Crystal & Space group & Functional & Result \\
\hline
ScPd9Ag2 & P4/mmm & r²SCAN & mean atomic volume 15.5 Å³/atom \\
Ce3BeCrS7 & P63 & r²SCAN & E_above_hull 23 meV atom⁻¹; cohesion energy 5.24 eV per atom; theoretical density 4.49 g/cm^3 \\
Rb3PrSm2Te6 & C2/m & r2SCAN+rVV10 & n-type DOS effective mass 1.3 m0; electron effective density of states (Nc) at room temperature 3.8e+19 per cm³; energy separation between the two lowest conduction bands 0.21 eV; hole effective mass mp* 0.54 m0; density-of-states mass md* for holes 1.1 m0; hole effective density of states (Nv) at room temperature 2.7e+19 per cm³ \\
LaZrCo & No. 129 & r²SCAN & abs. cross section per particle volume (small sphere in water, 400–700 nm) 12 μm²/μm³; abs. cross section per particle volume (small sphere in water, 700–1350 nm) 4.9 μm²/μm³ \\